With PET-OMAD-S (machine-learned potential), we obtain for a ZrPtGe(010) slab [Pnma, No. 62] (film 7.9 angstroms in thickness) a surface energy γ of 2.05 J m-2.
With HSE06, we obtain for Mn2AuN [R-3m, No. 166] a density of electronic states g(E) within roughly 0.2 eV on either side of the Fermi level of 0.424 states/eV per atom, a degree of spin polarisation around EF of 10.14 % and a largest atomic spin magnetic moment of 3.215 μB.
With BEEF-vdW, we obtain for a CaAuInGa(100) slab [C2/m, No. 12] (film 5.2 angstroms in thickness) a theoretical bandgap energy of 0.00 eV.
With r²SCAN, we obtain for a KGdTe2(11-20) slab [R-3m, No. 166] (film 8.9 angstroms in thickness) a surface energy γ of 0.49 J m-2.
With HSE06, we obtain for a Mg2CdZnSe4(010) slab [Cm, No. 8] (film 10.4 angstroms in thickness) a theoretical lowest direct band-gap energy E_dir of 3.057 eV.
With PBEsol, we obtain for the (010) surface of Au2Zn2Al [Cmc21] (13.7 Å film) an avg. NN distance rNN of 2.596 angstrom, a distance between the top and bottom atomic planes of the slab of 12.59 angstrom and a shortest interatomic contact of 2.500 angstrom.
Calculations on an Au2Cu3(0001) slab [R-3m, No. 166] (film 10.7 angstroms in thickness) with HSE12 (remark: doubtful) yield a work function φ of 4.47 eV.
With MACE-MPA-0 (machine-learned potential), we obtain for Hf2Zr2S5O [Cm, No. 8] (remark: doubtful: the cell and its end members may not have kept one structure) an alloy formation enthalpy from the C2/m parent compounds HfZrS3 and HfZrO3 of 12.48 meV/atom.